Computed values

We ran band alignment in G0W0 (on r2SCAN's bands) on a (010)-oriented surface of ZnC$_4$N$_2$H$_{14}$Br$_4$ in P2$_1$/c (remark: the crystal distorts in a learned potential) and found that its ionisation energy by G0W0 is 8.33 eV and its electron affinity by G0W0 at the most stable face is 2.90 eV. We ran band alignment in G0W0 (on r2SCAN's bands) on a (0001)-oriented surface of trigonal Y$_2$O$_2$S and found that its ionisation energy by G0W0 is 6.74 eV and its electron affinity by G0W0 is 1.83 eV. When a (110)-oriented surface of Zn$_3$BeTe$_4$ in P$\bar{4}$3m is calculated with band alignment in G0W0 (on r2SCAN's bands), the ionisation energy by G0W0 is 6.30 eV and the electron affinity by G0W0 at the most stable face is 3.14 eV. We ran band alignment in G0W0 (on r2SCAN's bands) on a (11$\bar{2}$2)-oriented surface of CsTlO$_2$ in P6$_3$/mmc (remark: about 1.2 eV less on a face of like energy) and found that its ionisation energy by G0W0 is 4.62 eV, its electron affinity by G0W0 is 2.40 eV, its barrier for holes from GaAs by G0W0 at the most stable face is -1.12 eV and its limiting barrier from GaAs by G0W0 is -1.12 eV.